crystal, space group, case, functional, result
Po1 Sn1, F-43m, -, PET-MAD-S 1.6 (machine-learned potential), volume 48 Å³/atom
Al1 Co1 Cu1, I4mm, +1.5% axial strain in the [100] direction, LAK, calculated band gap 0.0 eV